Calculated properties

When a Si atom (in C3H7Si; bonded to 3 C, and to 4 Ti of the surface) of reacted SiMe3Cl (split into C3H7Si (on Ti), 2 × H (on Ti) and Cl (on Ti)) on bare Ti(0001) (coverage 0.84 per nm²) is calculated with PBEsol ΔSCF on r2SCAN+rVV10 geometries (remark: not checked against measurements; other products may be lower), the work-function-corrected Si 2p3/2 BE shift (adsorbate-free surface Φ added) relative to Si bonded to 3 C and Cl in gas-phase TMSCl is -2.32 eV.
When a Si atom (bonded to 2 H, and to N of the surface) of intact adsorbed SiH2 on clean TiN(100) (coverage 0.86 × 10¹⁴ cm⁻²) is calculated with PBEsol ΔSCF on r2SCAN+rVV10 geometries (remark: not checked against measurements), the shift in Si 2p3/2 core ionisation energy (binding energy plus adsorbate-free surface work function) relative to silicon attached to 2 H in SiH2 gas is -4.98 eV.
When a Si atom (in Cl5Si2; bonded to 2 Cl and Si, and to O of the surface) of the adsorbed product of the step O-H* + Si2Cl6 → O-Si(SiCl3)Cl2* + HCl (SiCl3 = trichlorosilyl) on a-Al2O3 (7.2 OH/nm²) (coverage 0.90 × 10¹⁴ cm⁻²) is calculated with PBEsol ΔSCF on r2SCAN+rVV10 geometries (remark: not checked against measurements; one small patch, and a learned potential made the glass; the surface is metastable, as it has a lower form; the product may have lower forms), the Si 2p3/2 core-level shift with respect to Si bound to 3 Cl and another Si in gaseous Si2Cl6 is -1.89 eV.
When a Si atom (bonded to 3 C and Cl) of intact adsorbed SiMe3Cl on AlN(0001), with three F for every four top Al atoms (coverage 1.00 per nm²) is calculated with HSE06 ΔSCF on r2SCAN+rVV10 geometries (remark: not checked against measurements; the slab has an unscreened polarization field; at best metastable, as a reacted form is lower; a bond of the surface opens), the Si 2p3/2 CLS (ref.: Si bonded to 3 C and 1 Cl in gas-phase TMSCl) is 1.14 eV.